Crystal & Symmetry & System & Method & Voronoi atomic spin population ρ [electrons] \\
\hline
wurtzite AlN & P63mc & Ge on Al's site next to Zr on Al's site, charge -1, spin 1/2, about Cs symmetry, nucleus: Zr with 4 N at 2.01 to 2.28 Å and 1 Ge at 2.60 Å, part of the defect and with the most spin & r²SCAN on HSE06 geometries & 0.470 \\